1. Ti2Co2Ga (P4/mbm): DFT (r2SCAN) small-sphere absorption in water over the 400–700 nm range 10 μm²/μm³, small-sphere absorption in water over the 700–1350 nm range 4.2 μm²/μm³
2. Cu₃Pd₄Y (P4/mmm): DFT (r2SCAN) Y 4d contribution to N(EF) in states per eV per Y atom 0.50, Pd 4d contribution to N(EF) in states per eV per Pd atom 0.14, Cu 3d contribution to N(EF) in states per eV per Cu atom 0.14
3. P₂S₆Sr (C2/c): r²SCAN+rVV10 (remark: elastically unstable) elastic constant C44 -3.4 GPa, elastic constant C55 5.0 GPa, elastic constant C66 8.4 GPa, elastic constant C15 -0.5 GPa, elastic constant C25 -0.9 GPa, elastic constant C35 -2.2 GPa
4. CsRb2NpBr6 (P21/c): r²SCAN+U band center ε_5f − E_VBM of occupied Np states -0.31 eV, 4p-projected electron count per Br site in the occupied bands 5.6, band center ε_4p − E_VBM of occupied Br states -2.31 eV
5. V5Mo7 (C2/m): DFT (r2SCAN) maximum ρλ over the transport axes 8.93 ×10⁻¹⁶ Ω m²
6. MoRu₃Ti₄ (P4/mmm): DFT (r2SCAN) EFG tensor eigenvalue Vzz for Mo 3.50 ×10²¹ V/m², molybdenum electric field gradient (EFG) asymmetry parameter 0.00, Mo NQCC (absolute value) 1.86 MHz, highest-frequency Mo NQR line 0.558 MHz
7. GeS₆SiTl₄ (P1): r²SCAN+rVV10 effective mass of holes at 9° to the a-axis 0.56 m0, hole effective mass at 20° from the c* axis 0.97 m0, hole mass 11° off the (010) normal 3.6 m0
8. CaAgAs (Pnma): DFT (r2SCAN) calculated band gap 0.2 eV
9. Ge₄La₂Pd₃Zn (P-4m2): DFT (r2SCAN) Zn NQCC (absolute value) 6.29 MHz, highest-frequency Zn NQR line 1.89 MHz
10. Br₆MoTl₂ (I4/m): r²SCAN+U+rVV10 m*_DOS (electrons) 1.7 m0, Nc at 300 K 5.3e+19 cm^-3, energy offset of the next same-spin conduction band 1.48 eV, hole effective mass 1.6 m0, hole density-of-states effective mass 2.4 m0, effective valence band density of states (300 K) 9.6e+19 cm^-3
11. AuIrSn₄ (P4/mmm): DFT (r2SCAN) interband imaginary permittivity ε″ at 0.5 eV 45, interband imaginary permittivity ε″ at 0.75 eV 42, interband imaginary permittivity ε″ at 1 eV 32, interband imaginary permittivity ε″ at 1.25 eV 32, interband imaginary permittivity ε″ at 1.5 eV 26, interband imaginary permittivity ε″ at 2 eV 24
12. Ba2(O2)F6 (P-1): r²SCAN shifted to the HSE06 gap principal refractive index at 589 nm (21° from a) 1.50, 589 nm refractive index along an indicatrix axis inclined at 37° to b 1.70, refractive index n for 589 nm light polarised at 51° to the c axis 3.41